Task: estimate the PBEsol+DMFT result for C14H20CuF12N2O2 in No. 13.
Answer: calculated band gap 2.69 eV

Task: estimate the BLYP result for hexagonal La2O3 in P-3m1 (+2% uniaxial strain along [11-20], other dimensions held).
Answer: calculated band gap 3.89 eV
As measured, unstrained La2O3 (P-3m1) has a band gap of 6.0 eV (indirect, approximate).

Q: What does PBEsol give for ZrSe2 in No. 29?
A: The calculated band gap is 0.47 eV.
In the lab, ZrSe2 (P-3m1) shows a band gap of 1.2 eV.

Q: What does r2SCAN give for In2Se5 in No. 9 (-2% uniaxial strain along [100])?
A: The calculated band gap is 1.47 eV.